DFT-LDA gives Ag5BiF8 (space group C2/m, No. 12) an electron effective mass m* of 1.66 m_0.